DFT results

| formula | symmetry | system | functional | remark | result |
|---|---|---|---|---|---|
| NH$_2$/NH-terminated a-Si$_3$N$_4$ (4.3 NH$_2$ nm⁻², 4.3 NH nm⁻²) | - | surface N atom (bonded to H and Si, and to Hf of the adsorbate; 0.9 Å below the adsorbate-free surface's top heavy atom) beside the adsorbed product of the step N-H* + HfCl4 → N-HfCl3* + HCl, adsorption density 0.86 nm⁻² | HSE06 ΔSCF on r2SCAN+rVV10 geometries | its lab check passed, but had no case like this; one small patch, and a learned potential made the glass; the surface is metastable, as it has a lower form; the product may have lower forms | core-level N 1s binding energy (from the vacuum level of the adsorbate-free surface, calibrated to one measured line) 401.00 eV; core-level N 1s binding-energy shift (relative to the substrate's own line) -0.08 eV |
| ZnGaInO$_4$ | P2/m, #10 | point defect Mn$_\text{Ga}$, Ga and Zn ordered in rows, charge 0, spin 2, about Cs symmetry, nucleus: Mn with 5 O at 1.90 to 1.97 Å, part of the defect and with the most spin | DD-PBE0 on HSE06 geometries | - | net spin on the atom (in its Voronoi cell) 3.772 electrons |
| BuNH2 adsorbed on bare Mo(110) | - | intact molecule, surface coverage 0.89 nm^-2 | r2SCAN+rVV10 | - | deformation energy of the surface 0.10 eV; deformation energy of the adsorbate 0.06 eV; interaction energy of the deformed adsorbate and surface -1.81 eV; nonlocal dispersion term of the adsorption energy -0.48 eV |
| aqueous-phase hydrolysis of the Al-O linkage by H$_3$O⁺ in the Al(OH)$_2$(H$_2$O)-OAl(OH)$_2$(H$_2$O) cluster representing Al$_2$O$_3$ | - | 3 additional explicit water molecules, 1 M etchant, hydrolysis | LC-ωPBE-D3(BJ)/SMD//B3LYP-D4 | this method missed its lab check; includes the metal's uptake of water; the metal may hold too few waters; forms with a further bridge, which can be much lower, were left out | Gibbs energy of the reactant complex relative to the separated reactants (25 °C) -41.6 kJ/mol; Gibbs energy of the transition state relative to the separated reactants (Al-O breaks, 25 °C) 11.8 kJ/mol; Gibbs energy of the product complex relative to the separated reactants (25 °C) -4.2 kJ/mol |
| monoclinic HfO$_2$ | P2$_1$/c, #14 | point defect Cu$_\text{i}$, charge +2, spin 1/2, about Ci symmetry, nucleus: O with 1 Cu at 1.90 Å and 3 Hf at 2.14 to 2.20 Å, 1.9 Å from the atom with the most spin, mean of 2 alike | r2SCAN on HSE06 geometries | - | quadrupole coupling eQVzz/h of ¹⁷O -3.54 MHz; net spin on the atom (in its Voronoi cell) 0.104 electrons |
| cyclo-[C(CH$_2$CH$_3$)(SiH$_3$)CHCHCHCH] on Si-terminated NiSi$_2$(111) | - | - | detailed balance with unit sticking on optB88-vdW//rev-vdW-DF2 | the same calculation in rev-vdW-DF2 missed its lab check on binding energies | log10 of the desorption rate constant in s⁻¹ (200 °C) 8.8; log10 of the desorption rate constant in s⁻¹ (300 °C) 10.5; log10 of the desorption rate constant in s⁻¹ (400 °C) 11.6 |
| Ru(0001)-p(2×2)-O (θ = 1/4, hcp sites) | - | Co atom (bonded to 7 C, and to 2 Ru of the surface) of intact adsorbed CoCp(CO)2, adsorption density 0.99 nm⁻² | PBEsol ΔSCF on r2SCAN+rVV10 geometries | not checked against measurements; less sure for a transition metal in a compound | core-level Co 2p3/2 binding-energy shift (relative to Co bonded to 7 C in gaseous CoCp(CO)2, after adding the adsorbate-free surface's work function) -1.92 eV |
| gaseous Rh(NH3) | - | name: amminerhodium | B2GP-PLYP-D3(BJ)//ωB97X-D3(BJ) | not checked against measurements; spin-contaminated; more diffuse functions might bind the anion more; the ion is at best metastable; a dipole-bound anion wouldn't show in this basis | adiabatic electron affinity 0.05 eV |
| AlN(10$\bar{1}$0) slab with each top Al terminated by a single NH$_2$ and each top N by a single H | - | Hf atom (in Cl3Hf; bonded to 3 Cl, and to 2 N of the surface) of the adsorbed product of the step N-H* + HfCl4 → N-HfCl3* + HCl, adsorption density 1.08 nm⁻² | PBEsol ΔSCF on r2SCAN+rVV10 geometries | not checked against measurements; the product may have lower forms; less sure for a transition metal in a compound | core-level Hf 4f7/2 binding-energy shift (relative to Hf bonded to 4 Cl in gaseous HfCl4) -3.73 eV |
| p(2×2) buckled-dimer reconstruction of clean Si(100) | - | band of the Si-Cl stretch of Cl bonded to Si (mixed with the motion of the slab's own bonds; one mode per cell) at the reacting site after the step HfCl4 → HfCl3* + Cl*, A$_{cell}$ = 1.2 nm² | rev-vdW-DF2 | the product may have lower forms | harmonic wavenumber 503 cm-1 |
| low-cristobalite SiO$_2$(101) with 4.9 single silanol groups per square nanometre | - | reaction O-H* + SiCl4 → O-SiCl3* + HCl (first ligand exchange), lateral cell area of 1.63 nm² | ωB97M-V//r2SCAN+rVV10 with a CCSD(T) cluster correction | r2SCAN+rVV10 missed its lab check on barriers | activation barrier (from the adsorbed state) 0.99 eV; transition-state energy (relative to the separated reactants) 0.54 eV; reverse barrier (from the adsorbed products) 1.53 eV; overall barrier (largest rise from any state to a later one, desorption included) 0.99 eV |
| amorphous In-Ga-Zn-O (In:Ga:Zn = 5:1:6) | - | O atom (bonded to 3 In and 1 Zn; 3.03 Å from the defect) at interstitial H (charge -1; as H on metal; nearest metals In at 1.9 Å, Zn at 1.9 Å, Zn at 3.0 Å, In at 3.1 Å and In at 3.3 Å) | HSE06 on r2SCAN geometries | such values missed their lab check; a learned potential made the glass; usually not the lowest form at this charge | quadrupole coupling C_Q of ¹⁷O -3.96 MHz |
| CoSi | P213 | free-standing 0.62 nm thick (110) film, 12 atomic layers, both faces Si-terminated and cut 0.58 Å above the next Co/Si layer, 300 K, current along [1-10] | RPBE on rescaled r2SCAN geometries | not checked against measurements; functionals differ widely on its moments | ballistic conductance per width (Fermi level shifted by -0.2 eV) 2.27 G₀/nm; ballistic conductance per width (Fermi level shifted by -0.1 eV) 2.44 G₀/nm; ballistic conductance per width (Fermi level shifted by +0.1 eV) 2.38 G₀/nm; ballistic conductance per width (Fermi level shifted by +0.2 eV) 2.92 G₀/nm |
| α-Al$_2$O$_3$ | R$\bar{3}$c, #167 | point defect As$_\text{Al}$, q = +2 | hybrid DFT (HSE06) | - | distance from As to O (the 3 nearest O) 1.80 Å; stretching force constant between As and O (the 3 nearest O) 12.4 eV/Å²; distance from As to O (the 4th to 6th nearest O) 1.88 Å; stretching force constant between As and O (the 4th to 6th nearest O) 5.9 eV/Å² |
| Cu(111): cyclo[CH$_2$CH$_2$CH$_2$CH$_2$CH$_2$CH$_2$CHCH]* → cyclo[CH$_2$CH$_2$CH$_2$CHCH$_2$CH$_2$CHCH]* + H* | - | - | harmonic transition-state theory on rev-vdW-DF2 | this method missed its lab check on barriers | log10 of the forward rate constant in s⁻¹ (200 °C) -2.0; log10 of the forward rate constant in s⁻¹ (300 °C) 0.6; log10 of the forward rate constant in s⁻¹ (400 °C) 2.4; log10 of the backward rate constant in s⁻¹ (300 °C, per site at unit coverages) 9.2; log10 of the reaction probability per collision from the gas (300 °C) -9.9 |
| gas-phase reaction GeCpMe3 → GeMe3 + Cp | - | - | PBE0-D3(BJ) | not checked against measurements | bond dissociation enthalpy at 298 K 266.1 kJ/mol; reaction entropy at 298 K and 1 bar 188 J/(mol K) |